Compound & Case & Functional & Remark & Result \\
\hline
bare (100) face of TiN & N atom (bonded to 2 C and Hf) of intact adsorbed Hf(NEtMe)4, 0.56 nm⁻² coverage & r2SCAN ΔSCF on r2SCAN+rVV10 geometries & its lab check passed, but had no case like this & N 1s initial-state shift vs. the substrate line -0.06 eV \\
near-interface Ga dangling bond backed by three N, SiO$_{2}$ on the polar faces of GaN & 0.7 Å into the GaN from interface 1, the Ga face, (0001), of GaN against SiO2, total charge 0, reaction: among the atoms of Ga-H + H2O, a step that breaks Ga-H and O-H and forms Ga-O, Ga-H and H-H & HSE06 & one path at one site in one model; a more direct path may be much lower; not checked against measurements & activation energy of the forward reaction 1.05 eV; activation energy of the reverse reaction 0.04 eV \\
clean (110) facet of NiAl & ordered monolayer of the phosphonic acid C12H27O3P (R-PO(OH)2 → RPO3H* + ½ H2, R = dodecyl) & optB88-vdW on rev-vdW-DF2 geometries & not checked against measurements; a small difference, which magnifies errors & grafting energy per additional molecule between grafting densities of 3.46 and 4.33 nm⁻² (negative = favourable) -4.4 eV \\
bare (111)-oriented copper surface & C atom (bonded to 2 H, N and C) of intact adsorbed (3-aminopropyl)triethoxysilane, 0.67 nm⁻² coverage & PBEsol ΔSCF on r2SCAN+rVV10 geometries & its lab check passed, but had no case like this & C 1s core-level binding energy relative to E$_{F}$ (calibrated against one experimental peak) 285.74 eV \\
GaF$_{3}$·HN(CH$_{3}$)$_{2}$ adduct preceding gas-phase protolysis to Ga(N(CH$_{3}$)$_{2}$)F$_{2}$ and HF & multiplicity = 1 & ωB97X-D3(BJ) & - & r(Ga–F) of the scissile bond 1.77 angstrom; Ga-F Mayer bond order (bond broken by the reaction) 0.96; r(H–N) of the scissile bond 1.02 angstrom; H-N Mayer bond order (bond broken by the reaction) 0.95; distance between the Ga and N atoms that become bonded in the reaction 2.03 angstrom; MBO of the Ga–N bond that forms in the reaction 0.57 \\
amorphous multicomponent oxide with In, Ga and Zn cations in a mole ratio of 5:1:3 & Zn atom (with a share of the trapped electrons; neighbours O at 1.98, 2.00 and 2.04 Å; nearest metal In at 2.58 Å; 2.99 Å from the defect) at interstitial H (charge -1; as a hydroxyl; nearest metals In at 2.5 Å, In at 2.6 Å, In at 2.6 Å, Ga at 2.7 Å and Zn at 3.0 Å) & HSE06 ΔSCF on r2SCAN geometries & not checked against measurements; a learned potential made the glass; it may ionize in a larger cell; metals trap two of the electrons, and in HSE06 such forms are almost never as stable as charge +1; without the cell's charged background, about 0.2 eV higher per unit of positive charge & Zn 2p BE shift vs. mean Zn BE of the defect-free film -0.18 eV \\
iridium adatom on silver (100) & - & transition-state theory on PBEsol with r2SCAN+rVV10's prefactor & the same calculation in r2SCAN+rVV10 missed its lab check on barriers; functionals disagree on its spin; the prefactor is assumed, and may be tenfold off & site-exchange rate per path with a top-layer atom, 25 °C 230000 s⁻¹; site-exchange rate per path with a top-layer atom, 100 °C 6.2e+06 s⁻¹; site-exchange rate per path with a top-layer atom, 250 °C 2.7e+08 s⁻¹; site-exchange rate per path with a top-layer atom, 400 °C 2.2e+09 s⁻¹ \\
TS of the ligand exchange NiCl$_{2}$(g) + SiH$_{2}$Cl$_{2}$(g) → NiHCl(g) + SiHCl$_{3}$(g) & triplet channel, reaction step 1 of 2 & ωB97X-V & - & N$_{α}$ − N$_{β}$ on the first reactant fragment 1.84 \\
bare CoSi2(111), ending in a Si-Co-Si trilayer & C atom (bonded to H and 2 C; one of 4 alike) of intact adsorbed ZrCp(NMe2)3, coverage 0.91 per nm² & r2SCAN+rVV10 & partly dissociated, with a bond stretched by over 18% & length of the C–H bond 1.08 angstrom; lower end of the C–C bond-length range 1.38 angstrom; d$_{max}$(C–C) 1.43 angstrom; perpendicular height above the outermost heavy atom of the adsorbate-free substrate 5.6 angstrom \\
beta-Si$_{3}$N$_{4}$ & interstitial Rh, charge +1, spin 1, about S6 symmetry, nucleus: Si with 4 N at 1.72 to 1.76 Å, 3.47 Å from the atom with the most spin, mean of 6 alike & DD-PBE0 on HSE06 geometries & the isotropic part lacks core polarization & Si-29 contact hyperfine constant 1.62 MHz; axial component b of the ²⁹Si hyperfine tensor (A∥ = a + 2b) -0.31 MHz \\
gaseous Al(OH) & name: hydroxoaluminium & binary-encounter-Bethe (BEB) theory on G0W0 levels//ωB97X-D3(BJ) & not checked against measurements & peak position of the electron-impact ionization cross section 61 eV \\
Rh substituting for one Si atom at a depth of 5.0 Å in Si/Ti-terminated TiSi(210) & in the b < c < a setting & RPBE on rescaled rev-vdW-DF2 geometries & the same calculation in rev-vdW-DF2 missed its lab check on pure metals & formation energy of substitutional Rh on the Si site (referenced to the elemental solids) 0.85 eV \\
amorphous multicomponent oxide with In, Ga and Zn cations in a mole ratio of 1:2:1 & In atom (bonded to 4 O and 1 H; to 5 O without the defect; 2.00 Å from the defect) at an O vacancy holding one H (charge -1; as H on metal; the missing O was bonded to 1 In, 1 Ga and 1 Zn; nearest metals Ga at 1.6 Å, Zn at 1.7 Å, In at 2.5 Å, Zn at 3.2 Å and Ga at 3.2 Å) & LAK on r2SCAN geometries & such values missed their lab check, which had only other elements; a learned potential made the glass; metals trap two of the electrons, and in HSE06 such forms are almost never as stable as charge +1; the sign means little, as η is near 1 & ¹¹⁵In NMR quadrupolar coupling parameter C_Q -187 MHz \\
AlAs (F-43m) with Se on 6.25% of the As sites (1.4×10²¹ cm⁻³) & periodic array of neutral dopants, at the undoped r2SCAN lattice, no spin-orbit coupling & TASK on r2SCAN geometries & not checked against measurements & doping-induced valence band edge shift (aligned at the host cores) -0.116 eV; band-unfolding weight of the VBM state 96 %; VBM weight on Se 2.2 %; change in CBM energy due to doping, with the host atom cores as reference -0.133 eV; Bloch character retained by the conduction band edge 99 %; projection of the CBM state onto Se 4.0 % \\
single interstitial In atom in a-La$_{2}$Si$_{2}$O$_{7}$ & +1 charge state, Fermi level at the middle of the gap, averaged over supercells using the most stable site in each & DD-PBE0 on r2SCAN geometries & not checked against measurements; a learned potential made the glass & insertion energy relative to an isolated In atom -1.69 eV \\
TS of the ligand exchange BBr$_{3}$(g) + SiCl(CH$_{3}$)$_{3}$(g) → BBr$_{2}$Cl(g) + SiBr(CH$_{3}$)$_{3}$(g) & along the singlet reaction coordinate & ωB97X-D3(BJ) & - & forming Si–Br bond length 2.70 angstrom; BO_Mayer(Si–Br) of the forming bond 0.47 \\